Simulation summary

With binary-encounter-Bethe (BEB) theory on G0W0 levels//ωB97X-D3(BJ), we obtain for gaseous TiOF (name: fluorooxotitanium) (remark: not checked against measurements) a Maxwellian-averaged ionization rate coefficient at an electron temperature of 2 eV of 1.8e-16 m³/s, a Maxwellian-averaged ionization rate coefficient at an electron temperature of 3 eV of 1.4e-15 m³/s, a Maxwellian-averaged ionization rate coefficient at an electron temperature of 5 eV of 9e-15 m³/s and a Maxwellian-averaged ionization rate coefficient at an electron temperature of 10 eV of 4.6e-14 m³/s.

Calculations on a hydrogen-for-oxygen substitution (H_O) in monoclinic zirconia [P21/c] (threefold O site, charge -1) with hybrid DFT (HSE06) yield a shortest H–Zr interatomic distance of 2.05 Å, a radial force constant of the shortest H–Zr pair of 2.4 eV/Å², an interatomic distance r_H–Zr (2nd nearest Zr) of 2.13 Å, a bond-stretching force constant between hydrogen and its 2nd closest zirconium atom of 1.5 eV/Å², an interatomic distance r(H–Zr) to the 3rd closest Zr atom of 2.16 Å and a spring constant for stretching between hydrogen and the 3rd closest zirconium atom of 0.8 eV/Å².

Calculations on the cleavage of the Ge–O bond by H3PO4 in water for the Ge(OH)3-OGe(OH)3 cluster model of GeO2 (1 further explicit water, etchant at 1 mol/L, associative path) with r2SCAN-D4/SMD//B3LYP-D4 (remark: this method missed its lab check) yield an effective activation Gibbs energy at 25 °C (maximum rise above the lowest preceding minimum, reactants included) of 36.7 kJ mol⁻¹ and a log10(k_Eyring/s⁻¹) per bond at 25 °C with 1 mol/L etchant of 6.4.

With rev-vdW-DF2, we obtain for atomic O adsorbed on Ir(211) precovered with 1.6 (MeCp) per nm² (1.82 nm² cell) (remark: this method missed its lab check on clean surfaces; the clean surface's cell may differ in width) a shift in adsorption energy vs. the clean surface (positive if weaker) of -0.02 eV.

With DFT (r2SCAN), we obtain for Zn on C's site in W2C [P-31m] (the lowest of the inequivalent sites) (remark: not checked against measurements) a heat of solution of zinc (references: bulk Zn, diamond-phase carbon) of 4.32 eV.

Calculations on one zirconium atom on an unsupported 1T-ZrS2 monolayer with two sulfur vacancies, one on each side, at the closest possible distance with HSE06+rVV10 on r2SCAN+rVV10 geometries (remark: not checked against measurements; the empty opening is metastable; assumes that the spin changes freely) yield a through-sheet diffusion barrier from where the atom lands of 1.96 eV and a permeation barrier across the sheet, referenced to the lowest-energy site of 2.40 eV.

Calculations on a complex of a substitutional gold impurity and lithium in an interstitial position (Au_Si–Li_i) in c-silicon (in its lowest form at each charge) with hybrid DFT (HSE06) (remark: the spin is unsure) yield a relaxation volume (charge state +1, electron reservoir at the VBM) of 9.8 Å^3, a relaxation volume in charge state +1 with the Fermi level at the conduction band minimum of 7.0 Å^3, a rate of change of the formation energy with equibiaxial tensile strain in (001), charge +1, Fermi level at the top of the valence band of -75 meV/%, a lowest slope of formation energy vs. tensile strain among defect orientations, uniaxial stress along [110], charge +1, Fermi level at the valence band maximum of -37 meV/% and a strain coefficient of the formation energy (tension positive) for uniaxial loading along [110] with free lateral relaxation, most positive over orientations, charge +1, Fermi level at E_V of -33 meV/%.

Calculations on O substituting for As at the As-core 60° perfect dislocation in gallium arsenide [F-43m] (Burgers vector 1/2⟨110⟩, line along ⟨110⟩, glide plane (111), core structure: glide set, with a 5/7 ring and a single period, one defect per 16.0 Å of line) with HSE06 on r2SCAN geometries (remark: the same calculation in r2SCAN missed its lab check in Si; the core shifts or is rebuilt, so it depends on the defects' spacing; includes the potential of a charged line, which depends on the cell) yield a binding energy to the dislocation in charge state +1 (positive = attractive) of 1.86 eV and a binding energy to the dislocation in charge state -1 (positive = attractive) of 2.06 eV.

With HISS, we obtain for a regular Hf–O bond near the HfO2/GaAs(110) interface (1.8 Å into the amorphous HfO2 from interface 1, the upper (110) face of GaAs against HfO2, total charge 0, reaction: Hf-O + H2 → Hf-H + H-O) (remark: one path at one site in one model; the reactants have a lower arrangement; not checked against measurements) an E_a (forward) of 1.13 eV.

Calculations on a platinum-for-titanium substitution (Pt_Ti) in rutile (titanium dioxide) (net spin 0 μB at charge 0 and 1 μB at charge -1) with HISS (remark: depends on the cell's size; the host also self-traps holes; such barriers missed their lab check, and real ones can be far lower) yield a classical barrier for hole capture at charge state -1 (configuration-coordinate diagram) of 1.05 eV.

With r2SCAN+rVV10 with HSE06 band edges, we obtain for interstitial H in MgZnSe2 [P-4m2] (an ordered alloy) (remark: a lower state may be missing; the host's gap may be too narrow) a charge-state transition level (+/−) referenced to the VBM of 1.76 eV and a charge-state transition level (+/−) under the CBM of 1.18 eV.

Calculations on a phosphorus-on-indium antisite (P_In) in zinc-blende indium phosphide (charge 0, C3v symmetry, atom: the defect's P, with 3 P as neighbours) with DFT (r2SCAN) yield an Einstein frequency along the stiffest axis (all other atoms fixed) of 314 cm^-1, a second-highest vibrational wavenumber from the single-atom partial Hessian (all other atoms frozen) of 314 cm^-1 and a ν̃_E (softest axis, all other atoms fixed) of 225 cm^-1.